Calculations on strontium cyanamide (01-12) on a silicon (100) substrate, coincidence cell 4 with r2SCAN+rVV10 with HSE06 band edges yield a band offset VBM(SrCN2) − VBM(Si) of -2.63 eV and a band offset CBM(SrCN2) − CBM(Si) of 0.659 eV.